DFT results

When rhombohedral RbPb26Se26F (10-14) in R3m is calculated with r²SCAN, the surface energy γ is 0.32 J m-2.

When Cu2Ti3O7 in P-1 is calculated with r2SCAN+U, the volume is 12.3 Å³/atom.

We ran r²SCAN on the (110) surface of Sr3Al2Mo3O6N6 in Ia-3 and found that its surface energy γ is 1.14 J m-2.

We ran r2SCAN+rVV10 on wurtzite AlSb (10-10) in P6_3mc and found that its surface energy γ is 0.67 J m-2.

We ran r²SCAN on LaNiO3 in P63/mmc and found that its formation enthalpy is -2.42 eV atom⁻¹.

When the (10-12) surface of HfTiC in P63/mmc is calculated with GGA-PBEsol, the surface energy γ is 2.28 J m-2.

When CsCl-type RbH is calculated with r2SCAN+rVV10, the formation enthalpy is -0.26 eV atom⁻¹. Measurements on RbH (Fm-3m) find a formation enthalpy of -52.3 kJ/mol (single crystal, 298 K).

When monoclinic Li4Sn in C2/m is calculated with r2SCAN+rVV10, the calculated band gap is 0.00 eV.

We ran r²SCAN on trigonal ZnGeWO6 in P312 and found that its formation enthalpy is -1.92 eV atom⁻¹.

When the (101) surface of Sr3SiO5 in P4/ncc is calculated with r²SCAN, the Ead (intact CH4, r2SCAN) is -0.25 eV.

We ran r²SCAN on monoclinic NbMoAs2S4 in P2_1/m and found that its rigidity modulus is 24 GPa and its Young's modulus is 60 GPa.

When a H_{i} center in tetragonal Be3CdPo4 in I-42m is calculated with the study of a defect (r2SCAN+rVV10, against HSE06's band edges), the formation energy of the defect with the Fermi level at mid-gap, under growth conditions that favour it is 1.22 eV.

When orthorhombic ordered Cd2Sn0.25Si0.75O4 in C222 is calculated with HSE, the formation enthalpy is -1.73 eV atom⁻¹.

We ran r2SCAN+rVV10 on NaCa3AlAs2Se2 in P2/m and found that its formation enthalpy is -1.53 eV atom⁻¹.

We ran r²SCAN on orthorhombic Ta4O5 in Cmmm and found that its crystal density is 12.14 g/cm³, its energy above the convex hull of competing phases is 46 meV/atom, its cohesive energy is 7.50 eV atom⁻¹ and its density of states at the Fermi level is 0.23 per eV per atom.

When tetragonal CoCu2Ga7 (110) in P4/mnc (nonmagnetic calculation) is calculated with r²SCAN, the surface energy γ is 0.88 J m-2.